First-principles data

H-terminated Si(100)-(2×1) with one H per dimer atom, reaction Si-H* + Si3H8 → Si-SiH2(SiH3)* + SiH4 (ligand exchange on a hydrogen-ended surface), 1.18 nm² supercell by r²SCAN+rVV10 (remark: not checked against measurements) => transition-state energy above the adsorbed reactants 2.24 eV, transition state energy ETS referenced to the non-interacting reactants 1.79 eV, reverse barrier height measured from the adsorbed product state 2.34 eV, overall kinetic barrier (largest E_later − E_earlier over all pairs of states, counting desorption) 2.24 eV
(100) surface of LiF, ligand transfer F* + GaCl3 → Cl* + GaFCl2, which hands Cl to a top Li atom (originally bonded to 5 F), 1.18 nm² surface cell by RPBE//r²SCAN+rVV10 (remark: r2SCAN+rVV10 missed its lab check on barriers; no saddle was found; the product has a lower form) => ΔE‡ relative to the adsorbed state 2.21 eV
clean Au(111), reaction N2H4 → NH2* + NH2* (dissociative adsorption), 1.16 nm² surface cell by RPBE//r²SCAN+rVV10 (remark: r2SCAN+rVV10 missed its lab check on barriers) => transition-state energy relative to the adsorbed state 1.60 eV, relative energy of the transition state (zero = separated reactants) 1.51 eV, reverse reaction barrier 0.03 eV
amorphous Si2N2O with 1.7 NH2, 3.4 OH and 3.4 NH per nm², etch step (*N)(*O)2Si(OH) + H2O(g) → (*O)2Si(OH)2 + *NH (H2O breaking the Si-N back bond), at the Si that starts bonded to O at 1.62, O at 1.63, O at 1.63 and N at 1.71 Å, whose 1.71 Å bond breaks, 1.18 nm² cell by RPBE//r²SCAN+rVV10 (remark: r2SCAN+rVV10 missed its lab check on barriers; a higher saddle may lie on the way; its edge-sharing tetrahedra may be unusually reactive; one patch of a glass that a learned potential made; one site of one small amorphous model; the surface is metastable, as it has a lower form) => intrinsic activation barrier (referenced to the adsorbed reactants) 1.67 eV, transition state energy ETS referenced to the free reactants 1.24 eV, activation energy of the reverse reaction 0.79 eV